DFT results

compound  case  method  remark  indium-115 quadrupolar coupling C_Q [MHz]  asymmetry parameter of the nuclear quadrupole interaction
low-density a-InGaZnO4 model with ρ = 4.75 g·cm⁻³  In atom (bonded to 5 O and 1 H; to 6 O without the defect; 1.88 Å from the defect) at an O vacancy holding two H (charge 0; as two H on metals; the missing O was bonded to 1 In and 3 Zn; nearest metals Zn at 1.9 Å, In at 2.0 Å, Zn at 2.1 Å, Zn at 2.9 Å and Zn at 3.1 Å)  r2SCAN  such values missed their lab check, which had only other elements; a learned potential made the glass  -148  0.65